Calculated properties

N on Ge's site with added H near the interface of pseudomorphic Si0.5Ge0.5 on Si(001) (3.1 Å into the Si0.5Ge0.5 from interface 1) was studied in r2SCAN (remark: one site in one model; the passivant doesn't stay bonded at the defect; not checked against measurements), where its H binding energy, E_F at the valence band top of Si0.5Ge0.5, reference interstitial H 8.1 Å into Si0.5Ge0.5, positive when bound equals 1.80 eV and its ΔE_b (positive if bound) with respect to H_i 8.1 Å deep in the Si0.5Ge0.5, E_F at midgap(Si0.5Ge0.5) equals 1.62 eV.